{"compound": "a free-standing (001) film of 6 cation layers cut from polar orthorhombic (Pca21) HfO2", "system": "polar axis c, 1×2 cell, with 2 × (OH⁻ added on the positive face and H⁺ added on the negative face), doped with 2 Al for Hf and 1 O vacancy per 52 Å² cell, dopants in the outermost cation layer at the polarization's negative face", "method": "r2SCAN on r2SCAN+rVV10 geometries", "remark": "not checked against measurements", "solution energy relative to corundum and monoclinic HfO₂ [eV per Al]": -0.024}
{"compound": "a free-standing (101) film of 6 cation layers cut from tetragonal (P42/nmc) ZrO2", "system": "indexed on a 3.6 × 3.6 × 5.2 Å cell, bare, doped with 1 Al for Zr and 1 interstitial H per 45 Å² cell, dopants in the second cation layer", "method": "PBEsol on r2SCAN+rVV10 geometries", "remark": "not checked against measurements", "Al solution energy with α-Al2O3 and H₂O as reactants and monoclinic ZrO₂ as product [eV per Al]": 0.708, "change in E_vac(dopant side) − E_vac(far side) due to doping [eV]": -0.24}